First-principles data

compound  case  method  remark  Eth (thermochemical, 0 K) [eV]
SiClBr2⁺ formation from gas-phase SiFClBr2 (e⁻ + SiFClBr2 → SiClBr2⁺ + F + 2e⁻)  -  r2SCAN-D4//ωB97X-D3(BJ)  not checked against measurements  14.08
the gas-phase dissociative ionization e⁻ + AlCl2(NH2) → AlCl2⁺ + NH2 + 2 e⁻  -  B2GP-PLYP-D3(BJ)//ωB97X-D3(BJ)  not checked against measurements  12.35
gas-phase Mo(CO)2⁺ production via e⁻ + Mo(CO)2(NO) → Mo(CO)2⁺ + NO + 2e⁻  -  CCSD(T)//ωB97X-D3(BJ)  not checked against measurements; a large triples correction; spin-contaminated  9.66
electron-induced dipolar dissociation of gaseous ReO2Br into Br⁻ and ReO2⁺  -  ωB97M-V//ωB97X-D3(BJ)  not checked against measurements; a ground state's spin is unsure  10.18
TiH⁻ formation by electron attachment to gas-phase Ti(O)H with loss of a neutral oxygen atom  -  CCSD(T)//ωB97X-D3(BJ)  not checked against measurements; some of this molecule's thresholds have a large triples correction  6.43
the gas-phase dissociative electron attachment e⁻ + GaMe2(OtBu) → GaMe(OtBu)⁻ + CH3  -  ωB97M-V//ωB97X-D3(BJ)  not checked against measurements  1.71
gas-phase negative-ion formation process CdO + e⁻ → O⁻ + Cd  -  CCSD(T)//ωB97X-D3(BJ)  not checked against measurements; the neutral has a lower form  -0.77
dissociative electron ionisation of an isolated AlF2 molecule giving neutral AlF, F⁺ and 2 outgoing electrons  -  PBE0-D3(BJ)//ωB97X-D3(BJ)  not checked against measurements  21.93
BiI⁺ formation from gas-phase BiI2 (e⁻ + BiI2 → BiI⁺ + I + 2e⁻)  -  CCSD(T)//ωB97X-D3(BJ)  not checked against measurements  9.34
dissociative electron ionisation of an isolated NClBr2 molecule giving neutral NBr2, Cl⁺ and 2 outgoing electrons  -  PBE0-D3(BJ)//ωB97X-D3(BJ)  not checked against measurements  14.49
gas-phase ion-pair formation e⁻ + MoCpF → MoCp⁺ + F⁻ + e⁻  -  PBE0-D3(BJ)//ωB97X-D3(BJ)  not checked against measurements  8.95
gas-phase dissociative ionization e⁻ + GeCl2(thf) → GeCl2⁺ + THF + 2 e⁻  thf: tetrahydrofuran  PBE0-D3(BJ)//ωB97X-D3(BJ)  not checked against measurements  10.81
IrS⁻ formation by electron attachment to gas-phase IrS2 with loss of a neutral sulfur atom  -  PBE0-D3(BJ)//ωB97X-D3(BJ)  not checked against measurements  2.16
SiH3⁻ formation via Ir atom loss upon electron attachment to gas-phase Ir(SiH3)  -  r2SCAN-D4//ωB97X-D3(BJ)  not checked against measurements  1.87
gas-phase dissociative ionization e⁻ + Ta(tBu)F4 → Ta(tBu)F3⁺ (rearranged) + F + 2 e⁻  -  ωB97M-V//ωB97X-D3(BJ)  not checked against measurements  12.58
gas-phase dissociative electron attachment e⁻ + ReO2(NMe2) → ReO(NMe2)⁻ + O  -  B2GP-PLYP-D3(BJ)//ωB97X-D3(BJ)  not checked against measurements  6.27
the gas-phase dissociative ionization e⁻ + CF2=CFCH=CH2 → CH2CCFCF2⁺ + H + 2 e⁻  parent molecule: 1,1,2-trifluoro-1,3-butadiene  ωB97M-V//ωB97X-D3(BJ)  -  11.87
the gas-phase dissociative electron attachment e⁻ + HfCl3(OSiH3) → HfCl2(OSiH3) + Cl⁻  -  r2SCAN-D4//ωB97X-D3(BJ)  not checked against measurements  1.71
gas-phase negative ion formation via e⁻ + AsO2H → AsO2 + H⁻  -  PBE0-D3(BJ)//ωB97X-D3(BJ)  not checked against measurements  1.76
RuClBr2⁻ formation by electron attachment to gas-phase RuClBr3 with loss of a neutral bromine atom  -  CCSD(T)//ωB97X-D3(BJ)  not checked against measurements; some of this molecule's thresholds have a large triples correction  -1.85
gas-phase ion-pair formation e⁻ + RhCp(CO)(NCMe) → RhCp(CO)⁻ + MeCN⁺ + e⁻  NCMe: acetonitrile  r2SCAN-D4//ωB97X-D3(BJ)  not checked against measurements  11.54
dissociative electron ionisation of an isolated CH2FCN molecule giving neutral CH2FC, N⁺ and 2 outgoing electrons  parent molecule: fluoroacetonitrile  r2SCAN-D4//ωB97X-D3(BJ)  -  23.53
gas-phase dissociative ionization e⁻ + Mo(NtBu)2(NH2)2 → Mo(NtBu)(NH2)2 + NtBu⁺ (rearranged) + 2 e⁻  -  r2SCAN-D4//ωB97X-D3(BJ)  not checked against measurements; a ground state's spin is unsure  10.94
dissociative electron ionisation of an isolated BH3(CO) molecule giving neutral BH2(CO), H⁺ and 2 outgoing electrons  -  ωB97M-V//ωB97X-D3(BJ)  not checked against measurements  16.75